Calculated properties

compound, system, theory, remark, result
a free-standing (0001) film of 6 cation layers cut from wurtzite (P63mc) ZnO, "2×2 cell, with 1 × (Cl⁻ added on the positive face and H⁺ added on the negative face) per 36 Å² cell", r²SCAN+rVV10, not checked against measurements, spacing between cation layers 1 and 2 (counted from the polarization's positive face) 2.504 Å; spacing between cation layers 2 and 3 (counted from the polarization's positive face) 2.540 Å; spacing between cation layers 3 and 4 (counted from the polarization's positive face) 2.544 Å; spacing between cation layers 4 and 5 (counted from the polarization's positive face) 2.545 Å; spacing between cation layers 5 and 6 (counted from the polarization's positive face) 2.551 Å
"substrate-free Hf0.5Zr0.5O2 film 8 cation layers thick, cut parallel to the (011) plane of the antipolar Pbca crystal", "indexed on a 10.0 × 5.2 × 5.1 Å cell, Hf and Zr in alternate planes, with 3 H2O taken up on each face per 73 Å² cell", r²SCAN+rVV10, not checked against measurements; sensitive to the arrangement of H, spacing between cation layers 1 and 2 (counted from the face with the higher vacuum level) 1.743 Å; spacing between cation layers 2 and 3 (counted from the face with the higher vacuum level) 1.863 Å; spacing between cation layers 3 and 4 (counted from the face with the higher vacuum level) 1.804 Å; spacing between cation layers 4 and 5 (counted from the face with the higher vacuum level) 1.833 Å; spacing between cation layers 5 and 6 (counted from the face with the higher vacuum level) 1.806 Å; spacing between cation layers 6 and 7 (counted from the face with the higher vacuum level) 1.858 Å
unsupported 6-cation-layer HfO2 (-111) slab cleaved from the monoclinic P21/c phase, with 2 H2O taken up on each face per 44 Å² cell, r²SCAN+rVV10, not checked against measurements, "spacing between cation layers 1 and 2 (counted from the surface, mean of both faces) 3.138 Å; spacing between cation layers 2 and 3 (counted from the surface, mean of both faces) 3.141 Å; spacing between cation layers 3 and 4 (counted from the surface, mean of both faces) 3.140 Å"
a free-standing (100) film of 8 cation layers cut from rock salt (Fm-3m) AlN, "2×2 cell, with 2 H2O taken up on each face per 32 Å² cell", r²SCAN+rVV10, not checked against measurements; it may have no barrier to the lower form; only metastable, "spacing between cation layers 1 and 2 (counted from the surface, mean of both faces) 2.395 Å; spacing between cation layers 2 and 3 (counted from the surface, mean of both faces) 2.020 Å; spacing between cation layers 3 and 4 (counted from the surface, mean of both faces) 2.013 Å; spacing between cation layers 4 and 5 (counted from the surface, mean of both faces) 2.015 Å"
"a free-standing (110) film of 8 cation layers cut from cubic (fluorite, Fm-3m) CeO2", "at +2% biaxial strain, bare", r²SCAN+rVV10, not checked against measurements, "spacing between cation layers 1 and 2 (counted from the surface, mean of both faces) 1.591 Å; spacing between cation layers 2 and 3 (counted from the surface, mean of both faces) 2.048 Å; spacing between cation layers 3 and 4 (counted from the surface, mean of both faces) 1.798 Å; spacing between cation layers 4 and 5 (counted from the surface, mean of both faces) 1.953 Å"